Os₂CrFeSb₆As₂ [Cm, monoclinic] by PBEsol → atomic volume 19.7 Å3/atom